{"compound": "Ti8N3O2 (110) surface", "space_group": "C2/m, no. 12", "system": "t_film = 5.0 Å", "method": "DFT (PBEsol)", "electron work function [eV]": 3.6}
{"compound": "barium tin germanide BaSn2Ge2", "space_group": "I4/mmm, no. 139", "system": "(100)-oriented surface, t_film = 7.4 Å", "method": "mBEEF", "electron work function [eV]": 3.7}
{"compound": "titanium tantalum indium carbide Ti3TaIn2C2", "space_group": "P3m1, no. 156", "system": "(11-20)-oriented surface, t_film = 7.8 Å", "method": "HSE06 hybrid DFT", "electron work function [eV]": 3.4}
{"compound": "CoNi2Cu intermetallic", "space_group": "R-3m, no. 166", "system": "(11-20)-oriented surface, t_film = 7.4 Å", "method": "DFT (PBEsol)", "electron work function [eV]": 4.5}
{"compound": "La2Sc intermetallic", "space_group": "R32, no. 155", "system": "(10-10)-oriented surface, t_film = 7.1 Å", "method": "HSE06 hybrid DFT", "electron work function [eV]": 2.8}
{"compound": "ordered PdIn0.5Al0.5 (110) surface", "space_group": "P4/mmm, no. 123", "system": "t_film = 17.3 Å", "method": "DFT-LDA", "remark": "doubtful", "electron work function [eV]": 4.9}
{"compound": "ZrSnTeS3", "system": "Bi substituting for S (site 1 of 3) in a sheet, 1 in 18", "method": "AM05", "remark": "doubtful", "electron work function [eV]": 5.0}
{"compound": "Ta4AuSiC2 (11-20) surface", "space_group": "P-6m2, no. 187", "system": "t_film = 6.3 Å", "method": "SOGGA", "electron work function [eV]": 3.9}
{"compound": "barium palladium copper antimonide BaPdCuSb2", "space_group": "P4/nmm, no. 129", "system": "(100)-oriented surface, t_film = 4.7 Å", "method": "r2SCAN meta-GGA", "electron work function [eV]": 3.5}
{"compound": "iridium platinum telluride IrPtTe6", "space_group": "R-3, no. 148", "system": "(11-20)-oriented surface, t_film = 13.1 Å", "method": "r2SCAN meta-GGA", "electron work function [eV]": 4.6}
{"compound": "TaSnSSe3", "space_group": "Pm, no. 6", "system": "isolated sheet, 1L nanosheet", "method": "optPBE-vdW", "remark": "doubtful", "electron work function [eV]": 5.5}
{"compound": "Sc2PtPdGa4 intermetallic", "system": "slab model of the (010) surface, film thickness ~8 Å, plane indexed on the ordered lattice, In replacing the outermost Ga atoms", "method": "HSE06 hybrid DFT", "electron work function [eV]": 4.4}
{"compound": "LaNi2Ga", "system": "(10-10) film, about 11 Å thick (on the ordered crystal's own axes)", "method": "r2SCAN meta-GGA", "electron work function [eV]": 3.3}
{"compound": "Rh4Zn3Sb", "space_group": "I4/mmm", "system": "(100) surface, 8.6 Å film", "method": "r2SCAN+D3(BJ)", "electron work function [eV]": 4.7}
{"compound": "Y3Se2S2 (001) surface", "space_group": "C2/m, no. 12", "system": "t_film = 13.6 Å", "method": "WC", "electron work function [eV]": 3.9}
{"compound": "YNiGa2 intermetallic", "space_group": "Cmcm, no. 63", "system": "(001)-oriented surface, t_film = 13.1 Å", "method": "DFT (PBEsol)", "electron work function [eV]": 4.2}